DFT results

1. Ir3Te4Se2 (space group C2/m, no. 12): DFT-r2SCAN plasma frequency 2.12 eV, rms Fermi velocity 3.15 ×10⁵ m/s, resistivity times mean free path 37.2 ×10⁻¹⁶ Ω m², lowest plasma frequency 1.61 eV, highest plasma frequency 2.45 eV, resistivity times mean free path along best axis 30.7 ×10⁻¹⁶ Ω m²
2. AuPdCa4 (space group C2/c, no. 15): DFT-r2SCAN plasma frequency 2.93 eV, rms Fermi velocity 4.31 ×10⁵ m/s, resistivity times mean free path 26.5 ×10⁻¹⁶ Ω m², lowest plasma frequency 2.48 eV, highest plasma frequency 3.54 eV, resistivity times mean free path along best axis 18.9 ×10⁻¹⁶ Ω m²
3. Sn3In2Ba3 (space group Cmcm, no. 63): DFT-r2SCAN plasma frequency 1.44 eV, rms Fermi velocity 3.52 ×10⁵ m/s, resistivity times mean free path 90.3 ×10⁻¹⁶ Ω m², lowest plasma frequency 1.19 eV, highest plasma frequency 1.57 eV, resistivity times mean free path along best axis 79.7 ×10⁻¹⁶ Ω m²
4. Ga3Pt4TiY2 (space group P-4m2, no. 115): DFT-r2SCAN plasma frequency 2.84 eV, rms Fermi velocity 2.90 ×10⁵ m/s, resistivity times mean free path 19.3 ×10⁻¹⁶ Ω m², lowest plasma frequency 1.57 eV, highest plasma frequency 3.29 eV, resistivity times mean free path along best axis 14.5 ×10⁻¹⁶ Ω m²
5. MgRh7 (space group Fm-3m): DFT-r2SCAN plasma frequency 7.21 eV, rms Fermi velocity 5.61 ×10⁵ m/s, resistivity times mean free path 5.67 ×10⁻¹⁶ Ω m²
6. Pd7La3Si4 (space group C2/m, no. 12): DFT-r2SCAN plasma frequency 2.69 eV, rms Fermi velocity 3.54 ×10⁵ m/s, resistivity times mean free path 26.0 ×10⁻¹⁶ Ω m², lowest plasma frequency 2.31 eV, highest plasma frequency 3.25 eV, resistivity times mean free path along best axis 17.6 ×10⁻¹⁶ Ω m²
7. NiAu5Zn6 (space group Immm): DFT-r2SCAN plasma frequency 7.75 eV, rms Fermi velocity 11.2 ×10⁵ m/s, resistivity times mean free path 9.48 ×10⁻¹⁶ Ω m², lowest plasma frequency 7.34 eV, highest plasma frequency 8.03 eV, resistivity times mean free path along best axis 8.93 ×10⁻¹⁶ Ω m²
8. V7Ru5 (space group Cmmm): DFT-r2SCAN plasma frequency 4.26 eV, rms Fermi velocity 3.17 ×10⁵ m/s, resistivity times mean free path 9.81 ×10⁻¹⁶ Ω m², lowest plasma frequency 4.14 eV, highest plasma frequency 4.37 eV, resistivity times mean free path along best axis 9.23 ×10⁻¹⁶ Ω m²
9. Li4PdCd (space group Cmcm): DFT-r2SCAN plasma frequency 5.67 eV, rms Fermi velocity 7.39 ×10⁵ m/s, resistivity times mean free path 12.1 ×10⁻¹⁶ Ω m², lowest plasma frequency 5.06 eV, highest plasma frequency 6.44 eV, resistivity times mean free path along best axis 9.56 ×10⁻¹⁶ Ω m²
10. CaLa8Rh4 (space group C2/m): DFT-r2SCAN plasma frequency 1.82 eV, rms Fermi velocity 2.37 ×10⁵ m/s, resistivity times mean free path 37.8 ×10⁻¹⁶ Ω m², lowest plasma frequency 1.62 eV, highest plasma frequency 1.96 eV, resistivity times mean free path along best axis 32.7 ×10⁻¹⁶ Ω m²
11. Au2RbCs4H (space group C2/m, no. 12): DFT-r2SCAN plasma frequency 1.82 eV, rms Fermi velocity 3.36 ×10⁵ m/s, resistivity times mean free path 52.7 ×10⁻¹⁶ Ω m², lowest plasma frequency 1.37 eV, highest plasma frequency 2.08 eV, resistivity times mean free path along best axis 40.7 ×10⁻¹⁶ Ω m²
12. IrRh2La6N (space group R3, no. 146): DFT-r2SCAN plasma frequency 0.87 eV, rms Fermi velocity 1.69 ×10⁵ m/s, resistivity times mean free path 125 ×10⁻¹⁶ Ω m², lowest plasma frequency 0.57 eV, highest plasma frequency 0.98 eV, resistivity times mean free path along best axis 102 ×10⁻¹⁶ Ω m²
13. Cr9Ti4 (space group R-3m, no. 166): DFT-r2SCAN plasma frequency 2.82 eV, rms Fermi velocity 2.64 ×10⁵ m/s, resistivity times mean free path 19.3 ×10⁻¹⁶ Ω m², lowest plasma frequency 1.74 eV, highest plasma frequency 3.23 eV, resistivity times mean free path along best axis 15.5 ×10⁻¹⁶ Ω m²
14. Sn3Hf4Sc2N3 (space group C2/c, no. 15): DFT-r2SCAN plasma frequency 4.31 eV, rms Fermi velocity 5.67 ×10⁵ m/s, resistivity times mean free path 16.6 ×10⁻¹⁶ Ω m², lowest plasma frequency 2.98 eV, highest plasma frequency 4.86 eV, resistivity times mean free path along best axis 13.9 ×10⁻¹⁶ Ω m²
15. Zn2Pt9Pd (space group P4/mmm, no. 123): DFT-r2SCAN plasma frequency 4.59 eV, rms Fermi velocity 3.83 ×10⁵ m/s, resistivity times mean free path 9.82 ×10⁻¹⁶ Ω m², lowest plasma frequency 4.25 eV, highest plasma frequency 4.75 eV, resistivity times mean free path along best axis 9.24 ×10⁻¹⁶ Ω m²
16. Al4Au3PtSr2 (space group P-4m2, no. 115): DFT-r2SCAN plasma frequency 4.85 eV, rms Fermi velocity 6.28 ×10⁵ m/s, resistivity times mean free path 14.0 ×10⁻¹⁶ Ω m², lowest plasma frequency 3.43 eV, highest plasma frequency 5.42 eV, resistivity times mean free path along best axis 11.1 ×10⁻¹⁶ Ω m²
17. Ni9Cr2Sb (space group P4/mmm, no. 123): DFT-r2SCAN plasma frequency 2.57 eV, rms Fermi velocity 1.88 ×10⁵ m/s, resistivity times mean free path 15.6 ×10⁻¹⁶ Ω m², lowest plasma frequency 1.99 eV, highest plasma frequency 2.82 eV, resistivity times mean free path along best axis 12.9 ×10⁻¹⁶ Ω m²
18. Ti3AuIn2 (space group P4/mmm): DFT-r2SCAN plasma frequency 3.43 eV, rms Fermi velocity 4.37 ×10⁵ m/s, resistivity times mean free path 20.1 ×10⁻¹⁶ Ω m², lowest plasma frequency 1.42 eV, highest plasma frequency 4.08 eV, resistivity times mean free path along best axis 14.5 ×10⁻¹⁶ Ω m²
19. W4Al11 (space group P-1): DFT-r2SCAN plasma frequency 2.59 eV, rms Fermi velocity 3.62 ×10⁵ m/s, resistivity times mean free path 29.5 ×10⁻¹⁶ Ω m², lowest plasma frequency 1.83 eV, highest plasma frequency 3.04 eV, resistivity times mean free path along best axis 23.3 ×10⁻¹⁶ Ω m²
20. InIr4Sc3 (space group R-3m, no. 166): DFT-r2SCAN plasma frequency 0.85 eV, rms Fermi velocity 4.46 ×10⁵ m/s, resistivity times mean free path 344 ×10⁻¹⁶ Ω m², lowest plasma frequency 0.82 eV, highest plasma frequency 0.86 eV, resistivity times mean free path along best axis 339 ×10⁻¹⁶ Ω m²
21. Pd6Zn (space group R-3m): DFT-r2SCAN plasma frequency 4.47 eV, rms Fermi velocity 2.97 ×10⁵ m/s, resistivity times mean free path 9.18 ×10⁻¹⁶ Ω m², lowest plasma frequency 4.35 eV, highest plasma frequency 4.70 eV, resistivity times mean free path along best axis 9.10 ×10⁻¹⁶ Ω m²
22. Ir2Rh2Ni (space group Immm, no. 71): DFT-r2SCAN plasma frequency 6.46 eV, rms Fermi velocity 4.32 ×10⁵ m/s, resistivity times mean free path 5.62 ×10⁻¹⁶ Ω m², lowest plasma frequency 5.31 eV, highest plasma frequency 7.48 eV, resistivity times mean free path along best axis 4.45 ×10⁻¹⁶ Ω m²
23. Ta4GeB (space group P4/mcc, no. 124): DFT-r2SCAN plasma frequency 3.79 eV, rms Fermi velocity 4.90 ×10⁵ m/s, resistivity times mean free path 17.3 ×10⁻¹⁶ Ω m², lowest plasma frequency 3.05 eV, highest plasma frequency 4.95 eV, resistivity times mean free path along best axis 10.3 ×10⁻¹⁶ Ω m²
24. Pb3CoLa5 (space group P63/mcm, no. 193): DFT-r2SCAN plasma frequency 1.47 eV, rms Fermi velocity 2.44 ×10⁵ m/s, resistivity times mean free path 60.3 ×10⁻¹⁶ Ω m², lowest plasma frequency 1.14 eV, highest plasma frequency 1.98 eV, resistivity times mean free path along best axis 35.5 ×10⁻¹⁶ Ω m²